Calculated properties

With DFT (r2SCAN), we obtain for Zn3Hg3Se4Te2 (Cm) a heat of formation of -0.45 eV atom⁻¹.